DFT results

Within HSE06 hybrid DFT, V_Pt⁰ (site 1 of 3) in AuCa₂Pt₄Sn₃ (space group P-4m2, no. 115) (30 atoms per supercell, pure elements as reference) (remark: doubtful: it includes the strain energy of another functional's geometry) is found to have a defect formation energy of 1.72 eV.
Within r2SCAN meta-GGA, Ti_V in N₄VZr₃ (space group R-3m, no. 166) (1/4 substitution) is found to have a density of states within about 0.4 eV of the Fermi level of 0.360 states/eV per atom and a spin polarisation near the Fermi level of 13.77 %.